When CsCdSb (P2_13, #198) is calculated with DFT-PBE, the net magnetic moment μ is 0.0 Bohr magnetons per atom. We ran DFT-r2SCAN on CuInSi2As4 (I-4, #82) and found that its net magnetic moment μ is 0.0 Bohr magnetons per atom. When CaZr2I4Cl2 (P-3m1, #164) is calculated with r²SCAN+rVV10, the net magnetic moment μ is 0.0 Bohr magnetons per atom. When Ba2Pt (P42/mnm) is calculated with rev-vdW-DF2, the net magnetic moment μ is 0.0 Bohr magnetons per atom. When YMgS2 (R-3m, #166) is calculated with r²SCAN+rVV10, the net magnetic moment μ is 0.0 Bohr magnetons per atom. When La3GaN (R-3c, #167) is calculated with DFT-r2SCAN, the net magnetic moment μ is 0.0 Bohr magnetons per atom. When NaSrAu4 (P6/mmm, #191) is calculated with DFT-PBEsol, the net magnetic moment μ is 0.0 Bohr magnetons per atom. We ran DFT-r2SCAN on NaSrHg2 (Fm-3m) and found that its net magnetic moment μ is 0.0 Bohr magnetons per atom. We ran r²SCAN+rVV10 on Ra2ZrSe4 (Pbam, #55) and found that its net magnetic moment μ is 0.0 Bohr magnetons per atom. We ran DFT-r2SCAN on Ba2LaTaO6 (C2/m) and found that its net magnetic moment μ is 0.0 Bohr magnetons per atom. We ran DFT-r2SCAN on HoScB4 (Pbam, #55) (remark: 4f moments left out) and found that its net magnetic moment μ is 0.0 Bohr magnetons per atom. When WRu4B7 (P-6m2, #187) is calculated with DFT-r2SCAN, the net magnetic moment μ is 0.0 Bohr magnetons per atom. We ran DFT-PBE on PbO (R-3, #148) and found that its net magnetic moment μ is 0.0 Bohr magnetons per atom. When NaCa2 (I4/mmm) is calculated with DFT-r2SCAN, the net magnetic moment μ is 0.0 Bohr magnetons per atom. When ordered Hg0.5Cd0.5I2 (C2/m, #12) is calculated with HSE06+D3, the net magnetic moment μ is 0.0 Bohr magnetons per atom. When Ba2PtGa (Amm2, #38) is calculated with DFT-r2SCAN, the net magnetic moment μ is 0.0 Bohr magnetons per atom. We ran DFT-r2SCAN on ThPd2Ge2 (P4/nmm, #129) and found that its net magnetic moment μ is 0.0 Bohr magnetons per atom. When NaCaAs (P4/nmm, #129) is calculated with r²SCAN+rVV10, the net magnetic moment μ is 0.0 Bohr magnetons per atom. We ran DFT-PBEsol on LaAlGeH (P4/nmm) and found that its net magnetic moment μ is 0.0 Bohr magnetons per atom. We ran DFT-r2SCAN on SrCaGe (Pnma, #62) and found that its net magnetic moment μ is 0.0 Bohr magnetons per atom. When BaGa2SnSe6 (P1, #1) is calculated with DFT-r2SCAN, the net magnetic moment μ is 0.0 Bohr magnetons per atom. When stannite Cu2HgGeS4 (I-42m) is calculated with r²SCAN+rVV10, the net magnetic moment μ is 0.0 Bohr magnetons per atom. We ran DFT-r2SCAN on YIrP (P2_13, #198) and found that its net magnetic moment μ is 0.0 Bohr magnetons per atom. We ran r²SCAN+rVV10 on CsSiCl3 (R3m, #160) and found that its net magnetic moment μ is 0.0 Bohr magnetons per atom. When Ti2GeN4 (Fd-3m, #227) is calculated with DFT-r2SCAN, the net magnetic moment μ is 0.0 Bohr magnetons per atom. We ran vdW-DF-cx on Ge2As2Te2Se3 (P-3m1, #164) and found that its net magnetic moment μ is 0.0 Bohr magnetons per atom. We ran optB86b-vdW on L-SbOF (Pnma) and found that its net magnetic moment μ is 0.0 Bohr magnetons per atom. We ran r²SCAN+rVV10 on CaNiSi2 (Cmcm, #63) and found that its net magnetic moment μ is 0.0 Bohr magnetons per atom. When Mg5Ag3Sb (P6_3/mcm, #193) is calculated with DFT-r2SCAN, the net magnetic moment μ is 0.0 Bohr magnetons per atom. We ran DFT-PBEsol on CsPbClF2 (P4mm, #99) and found that its net magnetic moment μ is 0.0 Bohr magnetons per atom. We ran r²SCAN+rVV10 on Hg2BOF3 (Pnma, #62) and found that its net magnetic moment μ is 0.0 Bohr magnetons per atom. We ran DFT-r2SCAN on AlBr2O4(ClO2) (P1, #1) and found that its net magnetic moment μ is 0.0 Bohr magnetons per atom.